Computed values

P42/nmc ZrO2 containing 6.25 cation% Y, 6.25 cation% Gd and compensating vacancies on 3.12% of O sites, zero stress, one Zr28Y2Gd2O62 special quasirandom structure (SQS); r²SCAN+rVV10; mean Born effective charge on Y atoms: 3.98 e; mean Born effective charge on Zr atoms: 5.39 e; mean Born effective charge on Gd atoms: 4.05 e; mean Born effective charge on O atoms: -2.69 e
TiCl4 adsorbed on the hydroxylated monoclinic ZrO2 (001) surface (7.5 bridging OH/nm²), molecular adsorption, coverage 0.93 nm⁻²; r²SCAN+rVV10 (remark: at best metastable, as a reacted form is lower in r2SCAN+rVV10); distortion energy of the surface on adsorption: 1.57 eV; molecular deformation energy on adsorption: 2.02 eV; interaction energy (E_int) of the distorted fragments, adsorbate and surface: -5.75 eV; Ec^nl contribution to E_ads: -0.55 eV; ΔZPVE upon adsorption: 0.03 eV; highest harmonic wavenumber of the adsorbate: 432 cm-1
Si substituting for Ni at the Σ9 (221)[1-10] symmetric tilt grain boundary in CsCl-type NiAl, solute concentration at the boundary of 1 atom/0.74 nm²; PBEsol (remark: not checked against measurements); impurity segregation energy at the most favourable site with respect to a substitutional lattice site in bulk NiAl (negative = exothermic): -1.64 eV
fcc Rh(100) with 7.8 nm⁻² of O, randomly deposited and then annealed, 2-sample average, 116 Å² lateral cell; r2SCAN; mean Rh-O bond length between added atoms and substrate: 2.01 Å
the reaction Al(CH3)2ClI* + ScI2* → Al(CH3)ClI* + Sc(CH3)I2* on Al/Sc-terminated Al3Sc(111); harmonic transition-state theory on rev-vdW-DF2 (remark: this method missed its lab check on barriers; close to its periodic image, so may depend on the cell's size; the barrier may be too low, as DFT didn't follow the whole path; a lower minimum lies just before the saddle; only an estimate, as no saddle converged); common logarithm of the rate constant of the forward reaction in s⁻¹ per site, at 200 °C and unit coverages: 1.4; common logarithm of the rate constant of the forward reaction in s⁻¹ per site, at 300 °C and unit coverages: 3.4; common logarithm of the rate constant of the forward reaction in s⁻¹ per site, at 400 °C and unit coverages: 4.8
Σ83 (119)[1-10] symmetric tilt grain boundary in fluorite NiSi2; PBEsol + Landauer transport (remark: the same calculation in r2SCAN missed its lab check on pure metals' clean boundaries); specific resistance: 3.55 fΩ m²; average reflection probability R: 66.2 %; Landauer conductance divided by cross-sectional area: 0.1863 ×10¹⁵ S/m²
Mo monomer on a pseudomorphic Ru monolayer supported on Mo(110); transition-state theory on PBEsol (remark: not checked against measurements; the added element's arrangement is assumed; the prefactor is assumed, and may be tenfold off); site-exchange rate per path with a top-layer atom, 25 °C: 36 s⁻¹; site-exchange rate per path with a top-layer atom, 100 °C: 8100 s⁻¹; site-exchange rate per path with a top-layer atom, 250 °C: 4.3e+06 s⁻¹; site-exchange rate per path with a top-layer atom, 400 °C: 1.5e+08 s⁻¹
gaseous [NbCl5]2, name: niobium pentachloride dimer; ωB97X-D3(BJ); charge on each niobium atom by Hirshfeld partitioning: 0.69 e; lowest net atomic charge on Cl from Hirshfeld population analysis: -0.16 e; most positive chlorine Hirshfeld atomic charge: -0.11 e
SiO2 glass, one CO molecule, at one cell's bottleneck, in a ring of 7 Si and 7 O atoms, centred 2.22 Å from the nearest atom of the undisturbed glass, closest contact O to O 2.55 Å, at the transition state; r²SCAN+rVV10 (remark: a learned potential made the glass); sum of the net Bader charges of the molecule's atoms: -0.02 e; molecular bond length: 1.136 Å; displacement of the most displaced atom of the amorphous host: 0.30 Å; deformation energy of the glass: 0.26 eV
amorphous In-Ga-Zn oxide (In:Ga:Zn = 1:2:1), O atom (bonded to 3 Ga and 1 Zn; 2.93 Å from the defect) at an O vacancy (charge 0; the missing O was bonded to 1 In and 2 Ga; nearest metals Ga at 1.4 Å, In at 1.7 Å, Ga at 2.9 Å, Zn at 3.3 Å and Ga at 3.4 Å); r2SCAN (remark: such values missed their lab check; a learned potential made the glass); C_Q (e²qQ/h) of ¹⁷O: 2.88 MHz; asymmetry ηQ of the quadrupole coupling tensor: 0.79
gas-phase dissociative ionization e⁻ + MgH(vinyl) → MgH + C2H3⁺ + 2 e⁻; r²SCAN-D4//ωB97X-D3(BJ) (remark: not checked against measurements); thermodynamic threshold (T = 0 K): 11.52 eV
gas-phase fragmentation of precursor ion [Sn(SH)]⁻ to product ion [SH]⁻ by neutral loss of Sn; ωB97M-V//ωB97X-D3(BJ) (remark: not checked against measurements; an atom's spin-orbit lowering may be too small); dissociation energy D_0: 1.82 eV
4H-silicon carbide, O-N pair (O_i–N_i), 4H polytype, charge +1, on the C site with 4 Si at 1.89 Å, atom: N with 2 C at 1.44 to 1.49 Å and 1 Si at 1.63 Å, part of the defect; r²SCAN ΔSCF (remark: such values missed their lab check); N 1s XPS chemical shift vs. N on the C site (q = +1): -0.83 eV; initial-state N 1s binding-energy shift with respect to the N_C defect with charge +1: -1.23 eV; final-state component of the N 1s CLS (vs. N_C with q = +1): 0.40 eV
HfO2 in the monoclinic P21/c structure, cation sublattice 6.25% occupied by W and 3.12% vacant to compensate the dopant charge, zero stress, one Hf29W2O64 special quasirandom structure (SQS); PBEsol (remark: not checked against measurements); ε∞ (mean): 5.09
bare Co(0001), reaction MoO2Cl2 → MoO2Cl* + Cl* at a full inhibitor layer of (dimethylamino)trimethylsilane (bound by SiMe3(NMe2) → SiC5H14N* + ½ H2; 2.0 per nm²), 1.47 nm² cell; optB88-vdW//r²SCAN+rVV10 (remark: not checked against measurements; from a constrained structure, not a true saddle); ΔE‡ relative to the separated reactants: -2.47 eV; reaction barrier from the adsorbed state: 0.02 eV
(10-14) NiCl2 surface, reaction Ni* + 2 Cl* + 2 NH3(g) → Ni vacancy + NiCl2(NH3)2(g) at a top Ni atom (originally bonded to 5 Cl), A = 1.44 nm² per surface cell; RPBE//r²SCAN+rVV10 (remark: not checked against measurements; another spin state is close in energy); overall reaction energy per atom removed: -0.45 eV